When CrRh5 (space group P4/mmm) (-2.4% uniaxial strain along [100]) is calculated with r2SCAN, the average volume per atom is 13.2 Å³ per atom. When Mg2SnZnO4 (space group P2/m) (at 8 GPa) is calculated with HSE06, the distance from zinc to the furthest atom in its first coordination sphere is 2.134 Å and the volume change is -5.575 %. We ran LDA on Co$_{7}$Pb intermetallic (space group I4/mmm, No. 139) and found that its net spin moment is 1.14 Bohr magnetons per atom. When hafnium tin platinum sulfide (HfSnPtS$_{6}$) (space group P-31c, No. 163) is calculated with optB86b-vdW, the calculated bandgap is 1.38 eV. We ran rev-vdW-DF2 on hafnium zirconium tantalum selenide (HfZrTaSe$_{6}$) (space group R3, No. 146) and found that its average volume per atom is 23.7 Å³ per atom. When NbMo$_{4}$ intermetallic (space group C2/m, No. 12) is calculated with MACE-MPA-0 (machine-learned potential), the bulk elastic modulus is 299 GPa. We ran PET-OMat-S+D3(BJ) (machine-learned potential) on C10H2Cl2O2S2 (space group P21/c) (at 6 GPa) and found that its lowest optical-branch frequency at the BZ center (negative for an imaginary mode) is 25.17 1/cm. We ran HSE06 on ordered Hg$_{0.75}$Zn$_{0.25}$S$_{0.25}$Te$_{0.75}$ (space group R3m, No. 160) and found that its formation energy from the elements is -0.35 eV atom⁻¹. When ordered VMn$_{2}$Ge$_{0.5}$Si$_{0.5}$ (space group P4/mmm, No. 123) is calculated with BEEF-vdW, the average volume per atom is 11.7 Å³ per atom. We ran vdW-DF3-opt1 on Pt3SSe5 (space group P31m) (+1.5% uniaxial strain along [11-20]) and found that its energy difference ΔE with respect to the unstrained lattice is 1.602 meV atom⁻¹ and its applied uniaxial stress (σ > 0 for tension) is 1.915 GPa. We ran HSE12s on YGe3 (space group Cmcm) and found that its DOS within ~0.2 eV of E$_{F}$ is 0.301 states/eV per atom. We ran LDA on tantalum germanide (TaGe) (space group P6$_{3}$/mmc, No. 194) and found that its DOS within ~0.2 eV of E$_{F}$ is 0.515 states/eV per atom and its mean carrier speed at the Fermi energy is 5.414 10⁵ m/s.